Calculated properties

Calculations on the (11-20) surface of Ga2NP (P3m1) (7.0 Å film) with GGA-PBEsol yield a CBM depth below vacuum of 4.24 eV.